Simulation summary

Crystal  Symmetry  System  Method  Remark  Result  measured
VNICl3  P-1  sheet, 2 layers  PET-OMAD-S+D3(BJ) (machine-learned potential)  -  cleaving energy 0.30 J/m2  -
H6PNO4  I-42d  Ge on the P site, 1 in 4  vdW-DF-cx  doubtful: the cell's symmetry or starting geometry may have kept it from a lower structure  largest local magnetic moment (spin contribution) 0.235 μ_B  -
(010) HfTa2MoC4 surface  C2/m  4.7 Å film  HSE  -  computed energy band gap 0.00 eV  -
ZrS2  R-3m  -  HISS  -  computed energy band gap 2.11 eV  ZrS2 (P-3m1): band gap = 1.68 eV (n-type)
(001) RhCo surface  C2/m  17.3 Å film  GGA-PBEsol  -  mean NN distance 2.501 Å; extent of the slab's atomic coordinates along the surface normal 15.98 Å; shortest interatomic distance d_min 2.454 Å  -
Ga2BiSb  P-4m2  -  SOGGA11-X  -  computed energy band gap 0.41 eV  -
(010) Cd3S2Se surface  Cc  3.6 Å film  GGA-PBEsol  -  electron affinity 3.81 eV  -
(010) CaYO2Cl surface  C2/m  7.9 Å film  r2SCAN+D3(BJ)-ATM  -  electron affinity 1.24 eV  -
ZrNi2Sn  Fm-3m  (110) surface, 4.4 Å film  GGA-PBEsol  -  specific surface energy 1.66 J/m2  -
In4GaP5  I-4m2  -  GGA-PBEsol  -  vt (polycrystal) 2.734 km/s; elastic Debye temperature θD 313.4 K  -
Ti2MoSi2  P4/mbm  -  GGA-PBEsol  -  DOS near EF (about ±0.4 eV) 0.509 states/eV per atom  -
Zn25Cd2  Cm  far pair  HSEsol  doubtful: the cells may differ in a second way, such as a distortion that only some of them made, so their differences needn't come from the stated change  DOS near EF (about ±0.4 eV) 0.186 states/eV per atom  -
ScAl2N3  P-6m2  -  r²SCAN  -  length of lattice vector a 3.469 Å; unit cell dimension c 12.72 Å  -
(11-20) Ca2LaZn2Ga2 surface  R-3m  8.8 Å film  HSE  -  work function 3.40 eV  -
Ba2Mg4GaSn3  C222  Cd on the Mg site (site 2 of 3), 1 in 12  r²SCAN  -  DOS near EF (about ±0.4 eV) 0.332 states/eV per atom  -
YFe4Ni8  C2/m  neutral Fe-on-Ni antisite defect (14-fold site), 26-atom cell  r²SCAN  -  average nearest-neighbor outward relaxation at the defect site 0.005 Å; max. displacement of host atoms 0.051 Å  -